Simulation summary

formula; space group; theory; avg. Im ε_inter for λ from 800 to 2500 nm
calcium zinc gallium germanide CaZn2GaGe; Imm2; r²SCAN; 16